Simulation summary

Compound & Space group & Theory & Calculated band gap E$_g$ [eV] \\
\hline
Y$_6$WO$_{12}$ & R$\bar{3}$ & HSE & 4.56 \\